DFT results

[DFT-r2SCAN] tetragonal GeHf2Nb (space group P4/mmm, tetragonal), (110)-oriented surface, 7.4 Å film: WF = 4.34 eV